Formula, Space group, System, Functional, Result
2H-MoS2, P63/mmc, F on S's site next to a vacancy of S, r²SCAN, transition level ε(0/−) measured from the VBM 0.75 eV
MgHgS2, P3m1, Li on Hg's site, HSE06, transition level ε(+/−) measured from the VBM 0.53 eV; transition level ε(+/−) measured down from the CBM 1.20 eV
alpha-PbO2-type TiO2, -, Ga at the Ti position, HSE06, transition level ε(+/0) measured from the VBM 0.44 eV; transition level ε(+/0) measured down from the CBM 3.75 eV; transition level ε(0/−) measured from the VBM 0.73 eV; transition level ε(0/−) measured down from the CBM 3.46 eV
hexagonal La2O3, P-3m1, C on O's site, HSE06, transition level ε(0/−) measured from the VBM 3.02 eV; transition level ε(0/−) measured down from the CBM 2.28 eV; transition level ε(−/2−) measured from the VBM 3.64 eV; transition level ε(−/2−) measured down from the CBM 1.67 eV